Simulation summary

We ran r2SCAN on Ag4Au2In (space group C2/m, monoclinic) and found that its number of electrons in occupied 4d states per Ag atom is 9.9, its centroid of the occupied Ag 4d PDOS (EF = 0) is -4.71 eV, its number of electrons in occupied 5d states per Au atom is 9.7, its centroid of the occupied Au 5d PDOS (EF = 0) is -4.41 eV, its number of electrons in occupied 5s states per In atom is 1.5 and its centroid of the occupied In 5s PDOS (EF = 0) is -5.58 eV.

We ran r2SCAN+rVV10 on Rb3Ac2PaS6 (space group C2/m) and found that its ΔEf is -2.00 eV atom⁻¹.

We ran r2SCAN+U shifted to the HSE06 gap on pyroxmangite (MnSiO3) (space group P-1) and found that its refractive index n at 26° from [100] (λ = 589 nm) is 1.72, its RI at 589 nm (vibration direction 42° from b) is 1.73 and its RI at 589 nm (vibration direction 48° from b) is 1.74.

When Ba3CoNb2O9 (space group P-3m1) is calculated with r2SCAN+U, the hull distance is 0.0 meV per atom and the volumetric mass density is 6.45 g/cm^3.